Simulation summary

crystal & space group & functional & net magnetic moment μ [μB per atom] \\
\hline
Lu5In3 & P63/mcm & PBE & 0.00 \\
orthorhombic CuAcO2 & Pnma, no. 62 & r²SCAN+rVV10 & 0.00 \\